Simulation summary

rutile SnO₂ in P4₂/mnm, oxygen interstitial (Oᵢ), charge +1, spin 1/2, about C1 symmetry, nucleus: Sn with 6 O at 2.04 to 2.09 Å, 3.41 Å from the atom with the most spin; HSE06 (remark: the isotropic part lacks core polarization); smallest-magnitude ¹¹⁹Sn A-tensor principal component -4.34 MHz; intermediate-magnitude principal component of the tin-119 hyperfine interaction -4.52 MHz; largest-magnitude ¹¹⁹Sn A-tensor principal component -6.53 MHz